{"compound": "rhombohedral bismuth ferrite", "system": "Cd_Bi center, substitution level 1/6", "method": "revPBE", "remark": "doubtful: it includes the strain energy of another functional's geometry", "ΔE_sub [eV]": 0.75}
{"compound": "Hf2Te3S3", "system": "Se substituting for Te (site 3 of 3) in a sheet, under +1% of biaxial strain in its plane, 1 in 12", "method": "DFT-r2SCAN", "remark": "doubtful: it includes the strain energy of another functional's geometry", "ΔE_sub [eV]": -0.57}
{"compound": "copper thiochromite", "space_group": "#141", "system": "Co_Cr center, substitution level 1/8", "method": "MACE-MPA-0 (machine-learned potential)", "ΔE_sub [eV]": 1.11}
{"compound": "willemite-II silicon nitride", "space_group": "#220", "system": "C_N center, substitution level 1/16", "method": "DFT (LDA)", "remark": "doubtful: it includes the strain energy of another functional's geometry", "ΔE_sub [eV]": 3.93}
{"compound": "Si2CGe", "space_group": "#156", "system": "N_C center (site 3 of 4), substitution level 1/12", "method": "DFT-PBE", "ΔE_sub [eV]": -0.33}
{"compound": "PdNi2", "space_group": "I4/mmm", "system": "Au substituting for Ni, 1 in 18", "method": "DFT-PBE", "ΔE_sub [eV]": 0.23}
{"compound": "lanthanum copper oxyselenide", "space_group": "#129", "system": "P_Se center, substitution level 1/8", "method": "PET-OMat-S (machine-learned potential)", "ΔE_sub [eV]": 0.80}
{"compound": "SnSTe", "space_group": "#156", "system": "Cl_S center (site 1 of 2), substitution level 1/8", "method": "PBE+D3(BJ)", "ΔE_sub [eV]": -0.35}
{"compound": "chalcostibite copper antimony disulfide", "system": "Pb_Sb center, substitution level 1/8", "method": "PET-MAD-S 1.6 (machine-learned potential)", "ΔE_sub [eV]": -0.57}
{"compound": "dolomite-type BaB2TiO6", "system": "Sb_Ti center, substitution level 1/4", "method": "DFT-r2SCAN", "ΔE_sub [eV]": 7.00}
{"compound": "spinel MgGa2O4", "space_group": "Fd-3m", "system": "In substituting for Mg, 1 in 4", "method": "DFT-PBE", "remark": "doubtful: it includes the strain energy of another functional's geometry", "ΔE_sub [eV]": 4.27}
{"compound": "aluminum tetraoxycarbide", "space_group": "#36", "system": "N_O center (site 3 of 3), substitution level 1/16", "method": "SevenNet-l3i5 (machine-learned potential)", "ΔE_sub [eV]": 4.12}
{"compound": "Pb4SSe3", "space_group": "#166", "system": "As_Se center (site 1 of 2), substitution level 1/12", "method": "DFT (LDA)", "ΔE_sub [eV]": 1.28}
{"compound": "Pt3CuAl8", "space_group": "Cmmm", "system": "Pb substituting for Al (next to 4 Pt), 1 in 16", "method": "optB88-vdW", "remark": "doubtful: it includes the strain energy of another functional's geometry", "ΔE_sub [eV]": 2.24}
{"compound": "SrCu2O2", "space_group": "#70", "system": "Ba_Sr center, substitution level 1/6", "method": "LAK", "remark": "doubtful: it includes the strain energy of another functional's geometry", "ΔE_sub [eV]": 0.16}
{"compound": "TlScS2", "space_group": "#194", "system": "Cd_Sc center, 1-in-8 doping, with +1% equibiaxial strain parallel to (0001)", "method": "DFT (LDA)", "remark": "doubtful: it includes the strain energy of another functional's geometry", "ΔE_sub [eV]": 4.80}
{"compound": "InAl2P2As", "space_group": "#156", "system": "S_P center (next to 4 Al), substitution level 1/8", "method": "DFT-r2SCAN", "remark": "doubtful: it includes the strain energy of another functional's geometry", "ΔE_sub [eV]": 0.48}
{"compound": "GaAl3O6", "space_group": "#146", "system": "Zn_Ga center, substitution level 1/4", "method": "RPBE", "remark": "doubtful: it includes the strain energy of another functional's geometry", "ΔE_sub [eV]": 2.43}
{"compound": "BaAgBi", "space_group": "#194", "system": "Rb_Ba center, substitution level 1/8", "method": "PBE+D3(BJ)", "remark": "doubtful: it includes the strain energy of another functional's geometry", "ΔE_sub [eV]": 1.67}
{"compound": "Ga4N3P", "space_group": "#156", "system": "Mg_Ga center (site 2 of 4), substitution level 1/16", "method": "DFT-r2SCAN", "ΔE_sub [eV]": -1.37}
{"compound": "In2GaAlAs4", "space_group": "#160", "system": "Cd_Ga center, substitution level 1/4", "method": "SevenNet-0 (machine-learned potential)", "ΔE_sub [eV]": 0.37}
{"compound": "Zr2CN", "space_group": "#164", "system": "B_C center (site 2 of 2), substitution level 1/9", "method": "MACE-MPA-0 (machine-learned potential)", "ΔE_sub [eV]": 1.30}
{"compound": "Ge3SiO8", "space_group": "#5", "system": "Al_Ge center (site 2 of 2), substitution level 1/6", "method": "PET-OMat-S (machine-learned potential)", "ΔE_sub [eV]": -1.14}
{"compound": "silicon-II", "system": "In_Si center, substitution level 1/48", "method": "DFT (LDA)", "ΔE_sub [eV]": 0.61}
{"compound": "Zr3TiPt4Si4", "space_group": "#6", "system": "Pd_Pt center (site 4 of 4), substitution level 1/8", "method": "DFT-r2SCAN", "ΔE_sub [eV]": 0.54}
{"compound": "Cr3Si-type triniobium aluminide", "system": "Sn_Al center, substitution level 1/8", "method": "DFT-r2SCAN", "ΔE_sub [eV]": 0.04}
{"compound": "YAl2Ge2", "space_group": "#164", "system": "Bi_Ge center, substitution level 1/12", "method": "DFT-PBE", "ΔE_sub [eV]": 1.23}
{"compound": "TaWSSe3", "space_group": "P3m1", "system": "Te substituting for S, 1 in 4", "method": "r2SCAN+rVV10", "remark": "doubtful: it includes the strain energy of another functional's geometry", "ΔE_sub [eV]": 1.47}
{"compound": "Hf5C2N3", "space_group": "C2/m", "system": "B substituting for N (site 1 of 2), 1 in 9", "method": "DFT-PBEsol", "remark": "doubtful: it includes the strain energy of another functional's geometry", "ΔE_sub [eV]": 2.92}
{"compound": "Ba4Se3S5", "space_group": "#1", "system": "Cl_S center (site 4 of 5), substitution level 1/15", "method": "DFT-r2SCAN", "remark": "doubtful", "ΔE_sub [eV]": -0.97}
{"compound": "rock-salt sodium fluoride", "system": "Hg_Na center, substitution level 1/16", "method": "vdW-DF2", "remark": "doubtful: it includes the strain energy of another functional's geometry", "ΔE_sub [eV]": 4.86}
{"compound": "In3Ga3As4Sb2", "space_group": "#156", "system": "Se_Sb center (next to 4 Ga), substitution level 1/6", "method": "DFT-PBEsol", "remark": "doubtful", "ΔE_sub [eV]": -0.24}